DFT results

Task: estimate the r²SCAN result for a nanosheet of WSSe (uniaxially strained by +2% along a shortest lattice vector) (remark: doubtful).
Answer: hole mass (harmonic mean over directions) 2.224 m_e